DFT results

Cr3Si (space group Pm-3n), antisite disorder, long-range order parameter 0.75, where 1 is ordered and 0 random, begun with parallel moments / PBEsol / typical nearest-neighbour Si–Si separation: 2.54 Å / typical distance d(Si–Cr) to the closest Cr atom: 2.48 Å / typical nearest-neighbour Cr–Cr separation: 2.22 Å
dicobalt silicide (space group Pnma), antisite disorder, long-range order parameter 0.74, where 1 is ordered and 0 random, begun with parallel moments / PBEsol / typical nearest-neighbour Si–Si separation: 2.56 Å / typical distance d(Si–Co) to the closest Co atom: 2.26 Å / typical nearest-neighbour Co–Co separation: 2.41 Å
trinickel silicide (space group Pm-3m), antisite disorder, long-range order parameter 0.74, where 1 is ordered and 0 random, begun with parallel moments / PBEsol / typical nearest-neighbour Si–Si separation: 2.64 Å / typical distance d(Si–Ni) to the closest Ni atom: 2.34 Å / typical nearest-neighbour Ni–Ni separation: 2.42 Å